First-principles data

Formula, Case, Method, Remark, Result
Ge dangling bond (backed by two Si and one Ge) with added NH2 near the interface of SiO2 on relaxed Si0.25Ge0.75(001), "depth in Si0.25Ge0.75 = 1.4 Å, relative to interface 1", r2SCAN, "one site in one model; the site was built around H, so may be tight; a lower structure may be missing; the passivant also bonds to other atoms; its depth differs with its charge; not checked against measurements", "E_pass with N2 and H2 molecules, EF at midgap of Si0.25Ge0.75, negative means exothermic -1.24 eV; passivation reaction energy (negative if exothermic) from NH3, releasing 1/2 H2, Fermi level at mid-gap of Si0.25Ge0.75 -0.25 eV"
amorphous Ga-Zn oxide (Ga:Zn = 2:1), "O atom (bonded to 2 Ga and 1 Zn; 3.62 Å from the defect) at an O vacancy holding one H (charge -1; as H on metal; the missing O was bonded to 2 Ga and 1 Zn; nearest metals Ga at 1.7 Å, Zn at 2.0 Å, Ga at 2.5 Å, Zn at 3.0 Å and Ga at 3.1 Å)", HSE06 on r²SCAN geometries, such values missed their lab check; a learned potential made the glass; metals trap two of the electrons, ¹⁷O NMR quadrupolar coupling parameter C_Q 6.49 MHz
amorphous InZnO_x (In/Zn = 5/1), "O atom (bonded to 4 In; 2.77 Å from the defect) at interstitial H (charge -1; as H on metal; nearest metals In at 1.8 Å, In at 1.9 Å, In at 3.0 Å, In at 3.5 Å and Zn at 3.6 Å)", LAK on r²SCAN geometries, such values missed their lab check; a learned potential made the glass; usually not the lowest form at this charge, ¹⁷O NMR quadrupolar coupling parameter C_Q 1.46 MHz
"In-Ga-Zn oxide (amorphous, 1:1:2 metal atomic ratio)", "O atom (bonded to 2 Ga and 1 Zn; 3.30 Å from the defect) at an O vacancy (charge +2; the missing O was bonded to 2 In and 1 Ga; nearest metals In at 2.3 Å, In at 2.3 Å, Ga at 3.2 Å, Ga at 3.3 Å and Ga at 3.3 Å)", r2SCAN, "not checked against measurements; a learned potential made the glass; includes a lasting rearrangement of the glass; without the cell's charged background, about 0.2 eV higher per unit of positive charge; with the core hole its sign may differ", "O 1s binding energy shift without final-state effects, relative to the O average in the defect-free film 0.76 eV; initial-state O 1s core-level shift (CLS) from the same atom's binding energy in the pristine structure 0.20 eV"